Simulation summary

Within DFT (PBEsol), Sn2Ge3Si7 in P3m1 is found to have a density of states within about 0.4 eV of the Fermi level of 0.131 states/eV per atom.